Within optB88-vdW//r2SCAN+rVV10, the reaction [C2H6N]* + Ru(EtCp)2 → EtCp* + [C2H6N]Ru(EtCp) (Ru(EtCp)2 = bis(ethylcyclopentadienyl)ruthenium) at a full inhibitor layer of (dimethylamino)trimethylsilane (bound by SiMe3(NMe2) → SiC3H9* + C2H6N*; 1.1 per nm²) on Mo(110) with a (2×1) array of threefold-coordinated O adatoms at a coverage of 0.5 ML (1.82 nm² supercell) (remark: not checked against measurements; a structure isn't fully relaxed; from a constrained structure, not a true saddle; the products lie above the transition state) is found to have a transition-state level, with the zero of energy at the separated reactants of 2.01 eV. Within transition-state theory on rev-vdW-DF2//r2SCAN+rVV10, the reaction Ru(tmm)(CO)3 → Ru(tmm)(CO)2* + CO* (Ru(tmm)(CO)3 = tricarbonyl(trimethylenemethane)ruthenium) at a full inhibitor layer of dichlorodimethylsilane (bound by SiMe2Cl2 → SiC2H6Cl* + Cl*; 1.7 per nm²), less one molecule per cell, on clean (100)-oriented TiN surface (1.78 nm² surface unit cell, gas-phase pressure of 10 Pa) (remark: not checked against measurements; from a constrained structure, not a true saddle; its electronic state is in doubt; the product can fall back, so it assumes a further step that takes 1 s; with estimated vibrations) is found to have a base-10 logarithm of the per-site net rate in s⁻¹ at 150 °C, assuming no competing reactions of -13.4, a base-10 logarithm of the per-site net rate in s⁻¹ at 250 °C, assuming no competing reactions of -13.5 and a base-10 logarithm of the per-site net rate in s⁻¹ at 350 °C, assuming no competing reactions of -13.5. Within transition-state theory on optB88-vdW//r2SCAN+rVV10, the reaction WOCl4 → WOCl4* (between the inhibitors) at a full inhibitor layer of butanethiol (bound by BuSH → C4H9S* + ½ H2; 6.1 per nm²), less one molecule per cell, on bare W(110) slab (1.48 nm² surface unit cell, gas-phase pressure of 10 Pa) (remark: not checked against measurements; a lower path may exist; from a constrained structure, not a true saddle; its electronic state is in doubt; the adsorbed precursor is ionized, so this holds only at about one per cell; the inhibitors move aside, over an unknown barrier; the reference layer relaxed to a lower form; the top may be a constrained point on the way into the layer; with estimated vibrations) is found to have a kB T² d ln k/dT for the reaction from the adsorbed state at 400 °C of 0.31 eV and a log10 of the first-order rate constant for reaction of the adsorbed species, in s⁻¹, at 400 °C of 9.9. Within transition-state theory on optB88-vdW//r2SCAN+rVV10, the reaction Ru(EtCp)2 → C14H17Ru* + H* (by C-H scission; Ru(EtCp)2 = bis(ethylcyclopentadienyl)ruthenium) at a full inhibitor layer of acetone (bound by acetone → C3H5O* + ½ H2; 4.4 per nm²) on bare Ru(0001) slab (1.57 nm² surface unit cell, gas-phase pressure of 10 Pa) (remark: not checked against measurements; a spectator ligand has slipped on or left its metal; an unconfirmed saddle; assumes that the H is carried off; the inhibitors move aside, over an unknown barrier; with estimated vibrations) is found to have a base-10 logarithm of the per-site net rate in s⁻¹ at 150 °C, assuming no competing reactions of -23.8, a base-10 logarithm of the per-site net rate in s⁻¹ at 250 °C, assuming no competing reactions of -19.6 and a base-10 logarithm of the per-site net rate in s⁻¹ at 350 °C, assuming no competing reactions of -16.6. Within optB88-vdW//r2SCAN+rVV10, the reaction O-[C3H9Si]* + Hf(NMe2)4 → O-Hf(NMe2)3* + [C3H9Si]NMe2 (Hf(NMe2)4 = tetrakis(dimethylamido)hafnium) at a full inhibitor layer of (dimethylamino)trimethylsilane (bound by SiMe3(NMe2) + H* → SiC3H9* + C2H7N; 2.8 per nm²) on (0001) facet of wurtzite-type ZnO bearing 5.6 bridging hydroxyl (OH) groups per square nanometer (1.44 nm² supercell) (remark: not checked against measurements; a higher saddle may lie on the way; from a constrained structure, not a true saddle; the polar slab has an unscreened field) is found to have a transition-state level, with the zero of energy at the separated reactants of 2.47 eV and an Ea from the adsorbed state of 3.23 eV. Within HSE06-D3(BJ)//r2SCAN+rVV10, the reaction O-[C4H12NSi]* + MoO2(acac)2 → O-MoO(acac)2(O[C4H12NSi])* (MoO2(acac)2 = bis(acetylacetonato)dioxomolybdenum) at a full inhibitor layer of bis(dimethylamino)dimethylsilane (bound by SiMe2(NMe2)2 + H* → SiC4H12N* + C2H7N; 1.8 per nm²) on amorphous Al2O3 film surface with an areal OH density of 7.2/nm² (1.11 nm² supercell) (remark: not checked against measurements; crowded by its periodic images; one patch of a glass that a learned potential made; the slab has a lower form) is found to have an Ea from the adsorbed state of 2.99 eV. Within transition-state theory on r2SCAN+rVV10, the reaction Cl* + RuO4 → RuO4Cl* (bound by one of its O in the place of that Cl) on low-cristobalite SiO2(101) carrying 4.9 surface-bound Cl per nm² (1.63 nm² surface unit cell, gas-phase pressure of 10 Pa) (remark: this method missed its lab check on sticking probabilities; the product can fall back, so it assumes a further step that takes 1 s) is found to have a base-10 logarithm of the per-site net rate in s⁻¹ at 150 °C, assuming no competing reactions of -15.8, a base-10 logarithm of the per-site net rate in s⁻¹ at 250 °C, assuming no competing reactions of -15.1, a base-10 logarithm of the per-site net rate in s⁻¹ at 350 °C, assuming no competing reactions of -14.6 and a base-10 logarithm of the per-site net rate in s⁻¹ at 450 °C, assuming no competing reactions of -14.3. The reaction N-H* + Ru(EtCp)2 → N-Ru(EtCp)* + EtCpH (Ru(EtCp)2 = bis(ethylcyclopentadienyl)ruthenium) on β-phase Si3N4 (0001) facet with areal densities [Si-H] = 6.0 nm⁻² and [NH] = 6.0 nm⁻² (1.50 nm² supercell) was studied in optB88-vdW//r2SCAN+rVV10 (remark: not checked against measurements; other bonds change too), where its overall reaction energy, separated reactants to separated products equals 1.26 eV. Within transition-state theory on optB88-vdW//r2SCAN+rVV10, bis(ethylcyclopentadienyl)ruthenium adsorbed on a full inhibitor layer of (dimethylamino)trimethylsilane (bound by SiMe3(NMe2) → SiC5H14N* + ½ H2; 2.0 per nm²) on bare Rh(111) (0.99 nm² cell, gas at 10 Pa) (remark: not checked against measurements; crowded by its periodic images; its electronic state is in doubt; r2SCAN+rVV10's magnetism here may be an artefact; with estimated vibrations) is found to have a log10(θ) at adsorption-desorption equilibrium for the intact molecule, 250 °C, reactions ignored of -2.5. Within optB88-vdW//r2SCAN+rVV10, the reaction Ru(dmbd)(CO)3 → Ru(dmbd)(CO)2* + CO (Ru(dmbd)(CO)3 = tricarbonyl(2,3-dimethylbutadiene)ruthenium) on Si(100)-(2×1), with one NH2 and one H on each dimer, and every NH2 on the same side of the row (1.18 nm² cell) (remark: not checked against measurements) is found to have a ΔE_rxn (separated reactants → adsorbed products) of 0.33 eV, an overall reaction energy, separated reactants to separated products of 0.52 eV and a product desorption energy of 0.19 eV. H2 adsorbed on wurtzite CoO(0001) with 5.7 bridging OH per nm² (a model of cobalt's native oxide), carrying the product of Mo(CO)6 → Mo(CO)5* + CO (1.40 nm² cell) was studied in transition-state theory on HSE06-D3(BJ)//r2SCAN+rVV10 (remark: not checked against measurements), where its Arrhenius activation energy of molecular desorption at 250 °C equals 0.06 eV, its log10[k_des,mol (s⁻¹)] at 150 °C equals 12.4, its log10[k_des,mol (s⁻¹)] at 250 °C equals 12.6, its log10[k_des,mol (s⁻¹)] at 350 °C equals 12.7 and its log10[k_des,mol (s⁻¹)] at 450 °C equals 12.7. Within transition-state theory on optB88-vdW//r2SCAN+rVV10, the reaction Mo(NtBu)2(NMe2)2 → Mo(NtBu)2(NMe2)* + NMe2* (Mo(NtBu)2(NMe2)2 = bis(tert-butylimido)bis(dimethylamido)molybdenum) on amorphous-like RuO2 layer on Ru(0001) with 3.8 surface OH per nm² (modelling Ru's native oxide) (1.57 nm² surface unit cell, gas-phase pressure of 10 Pa) (remark: r2SCAN+rVV10 missed its lab check on sticking probabilities; a structure isn't fully relaxed; includes a change of the surface's moments; its electronic state is in doubt; one patch of a glass that a learned potential made; the product can fall back, so it assumes a further step that takes 1 s; with estimated vibrations) is found to have a base-10 logarithm of the per-site net rate in s⁻¹ at 150 °C, assuming no competing reactions of -9.0, a base-10 logarithm of the per-site net rate in s⁻¹ at 250 °C, assuming no competing reactions of -5.3, a base-10 logarithm of the per-site net rate in s⁻¹ at 350 °C, assuming no competing reactions of -4.3 and a base-10 logarithm of the per-site net rate in s⁻¹ at 450 °C, assuming no competing reactions of -3.8.